Simulation summary

When the reaction AcOH → C2H3O2* + H* (by C-H scission; AcOH = acetic acid) on clean (001) surface of C54-type TiSi₂ (1.57 nm² supercell) is calculated with rev-vdW-DF2//r²SCAN+rVV10 (remark: r2SCAN+rVV10 missed its lab check on barriers; includes a rearrangement of the surface; the slab has a lower form), the activation barrier from the adsorbed state is 1.65 eV.
When a substitutional nitrogen impurity (N_O) in an amorphous oxide of In and Zn in the atomic ratio 1:1 (O site, original bond lengths Zn–O 1.96 Å, In–O 2.09 Å, In–O 2.14 Å, Zn–O 2.22 Å) is calculated with HSE06 (relaxed in HSE06) (remark: a learned potential made the glass; not checked against measurements, and a related check on crystals missed; one site in one model), the trap depth E_c − E_t (1-/0) is 0.24 eV and the trap level E_t − E_v (1-/0) is 1.88 eV.